[r2SCAN] amorphous phase of In-Ga-Zn-O with 5:1:6 cation stoichiometry, O atom (bonded to 1 In and 3 Zn; 3.03 Å from the defect) at interstitial H (charge -1; as a hydroxyl; nearest metals Zn at 2.3 Å, Zn at 2.6 Å, In at 2.7 Å, In at 2.9 Å and In at 2.9 Å) (remark: such values missed their lab check; a learned potential made the glass; it may ionize in a larger cell; metals trap two of the electrons, and in HSE06 such forms are almost never as stable as charge +1; includes a lasting rearrangement of the glass): electric quadrupole coupling constant C_Q of the O-17 nucleus = -2.42 MHz, quadrupolar asymmetry parameter ηQ = 0.34
[r2SCAN] α-Al2O3, substitutional tungsten impurity at the aluminum site (W(Al)), spin magnetic moments of 3 and 2 μB in charge states 0 and -1, respectively (remark: a lower state was found; such values missed their lab check): photoluminescence linewidth at 0 K for recombination of a valence-band hole with the defect in charge state -1 = 0.69 eV
[HSE06 on r2SCAN geometries] a-InGaO (In:Ga = 1:2), O atom (bonded to 3 Ga; 2.86 Å from the defect) at interstitial H (charge -1; as a hydroxyl; nearest metals Ga at 2.5 Å, Ga at 2.6 Å, In at 2.6 Å, Ga at 2.8 Å and In at 2.8 Å) (remark: such values missed their lab check; a learned potential made the glass; metals trap two of the electrons, and in HSE06 such forms are almost never as stable as charge +1; includes a lasting rearrangement of the glass): electric quadrupole coupling constant C_Q of the O-17 nucleus = 5.22 MHz
[rev-vdW-DF2] reaction Ru(cymene)(tmm)* → Ru(tmm)* + cymene* on Ru(0001) precovered with 10.1 H per nm², 1.59 nm² cell, cymene: p-cymene, tmm: trimethylenemethane (remark: this method missed its lab check on clean surfaces' barriers; the search may have missed a lower arrangement of the layer; DFT didn't follow the whole path; the clean surface's value is doubtful): ΔΔE_TS (covered − clean, each vs. gas phase) = 0.62 eV
[RPBE ΔSCF on r2SCAN+rVV10 geometries] adsorbate-free Cu (110) facet, surface Cu atom (bonded to 7 Cu, and to Cl of the adsorbate; 0.1 Å above the adsorbate-free surface's top heavy atom; one of 4 alike) beside the adsorbed product of the step MoCl5 → MoCl4* + Cl*, θ = 0.93 nm⁻² (remark: its lab check passed, but had no case like this; the product may have lower forms): Cu 2p3/2 core-level binding energy relative to EF (calibrated against one experimental peak) = 932.44 eV, ΔEB(Cu 2p3/2) relative to the substrate line = -0.37 eV
[HSE06] tetragonal O4SiZr (I4_1/amd, tetragonal), yttrium-vacancy pair (Y(Zr)–V(O)), charge 0, spin 1/2, about Cs symmetry, nucleus: Zr with 7 O at 2.08 to 2.25 Å, 3.14 Å from the atom with the most spin (remark: this charge is never the stable one): quadrupolar coupling constant of ⁹¹Zr = -46.1 MHz, electric field gradient asymmetry parameter = 0.12, Voronoi spin population of the atom = 0.047 electrons, s-orbital spin population in the atom's PAW sphere = 0.001 electrons, p contribution to the site's PAW-sphere spin magnetisation = 0.001 electrons, atomic d spin population ρd (PAW sphere) = 0.016 electrons
[ωB97M-V//r2SCAN+rVV10] Zr(NMe2)4 adsorbed on fluorinated bixbyite Y2O3(111), with 3.1 bridging F per nm², molecularly adsorbed at 0.52 per nm² (remark: not checked against measurements): adsorption energy, negative when adsorption is favourable = -2.86 eV
[LAK on r2SCAN geometries] amorphous phase of In-Ga-Zn-O with 2:3:1 cation stoichiometry, In atom (bonded to 6 O; 3.57 Å from the defect) at interstitial H (charge +1; as a hydroxyl; nearest metals Ga at 2.5 Å, In at 2.6 Å, Ga at 2.7 Å, In at 2.9 Å and Ga at 2.9 Å) (remark: such values missed their lab check, which had only other elements; a learned potential made the glass; the sign means little, as η is near 1): ¹¹⁵In quadrupolar coupling constant C_Q = -158 MHz
[RPBE on r2SCAN geometries] trigonal vanadium nitride (V2N) (P-31m, trigonal), substitutional platinum impurity at the nitrogen site (Pt(N)), lowest-energy inequivalent site, rich limits bounded by the elemental phases or spontaneous vacancy formation, competing compounds not considered (remark: not checked against measurements): defect formation energy of dissolved Pt, V-rich chemical potentials, bulk Pt reference = 3.08 eV, defect formation energy of dissolved Pt, N-rich chemical potentials, bulk Pt reference = 5.63 eV
[ωB97M-V/C-PCM//B3LYP-D4 with no outer waters] reaction [Sb(OH)6]⁻ + H3PO4 ⇌ [Sb(H2PO4)(OH)5]⁻ + H2O in aqueous solution, ligand, in any protonation state: phosphate (remark: not checked against measurements, and ωB97M-V/SMD's mean absolute error on binding constants is 9.3 log units): logarithmic equilibrium constant log K at 25 °C = 8.8
[PBEsol on rescaled r2SCAN geometries] Ti (P63/mmc), interstitial P, most stable site, P next to 6 Ti, P taken from P2 gas (remark: not checked against measurements): energy of solution ΔE_sol (ZPE not included) = -2.12 eV, E_sol incl. r2SCAN ZPE = -2.07 eV
[PBEsol ΔSCF on r2SCAN+rVV10 geometries] Ir(111) with one fcc-bound O atom per four top-layer Ir atoms (2×2 periodicity), C atom (bonded to 3 F, and to O of the surface) of intact adsorbed CF3, θ = 0.98 nm⁻² (remark: its lab check passed, but had no case like this; a bond of the surface opens): C 1s core-level binding energy relative to EF (calibrated against one experimental peak) = 291.10 eV
[LDA] layered hexagonal (held flat) Al0.67Sc0.33N with Zn on 2.08% of the cation sites and O on 2.08% of the anion sites, stress-free, one quasi-random Al31Sc16ZnN47O cell (remark: not checked against measurements): cell length a = 3.406 Å, lattice constant c = 4.242 Å
[HSE06 on r2SCAN geometries] a-InGaO (In:Ga = 3:1), O atom (bonded to 3 In; 2.55 Å from the defect) at an O vacancy with one H 2.3 Å away (charge -1; as H on metal; the missing O was bonded to 4 In; the metals nearest to the vacant site are Ga at 1.6 Å, In at 2.2 Å, In at 2.3 Å, In at 2.6 Å and In at 3.7 Å) (remark: such values missed their lab check; a learned potential made the glass; it may ionize in a larger cell; metals trap two of the electrons, and in HSE06 such forms are almost never as stable as charge +1): electric quadrupole coupling constant C_Q of the O-17 nucleus = 5.11 MHz
[r2SCAN+rVV10//rev-vdW-DF2] reaction AlH(iPr-amd)* → Al(iPr-amd)* + H* on Al-terminated Ni2Al3(10-11), iPr-amd: N,N'-diisopropylacetamidinate (remark: the same calculation in rev-vdW-DF2 missed its lab check): ETS − EIS, with the adsorbed reactant as initial state = 0.89 eV
[HSE06 ΔSCF on r2SCAN geometries] zinc-blende CdTe (F-43m, cubic), substitutional mercury impurity at the cadmium site (Hg(Cd)), charge 0, atom: Cd with 4 Te at 2.84 Å, 4.6 Å from the defect (remark: such values missed their lab check, which had only other elements): Cd 3d core-level shift (CLS) referenced to the ideal bulk crystal = -0.01 eV